crystal  case  functional  remark  mixing enthalpy ΔH_mix with respect to Ga2SeS and Ga2TeS in the same 2D structure [meV atom⁻¹]
Ga8Te3SeS4  sheet  LDA  doubtful: the cell and its end members may not have kept one structure  0.317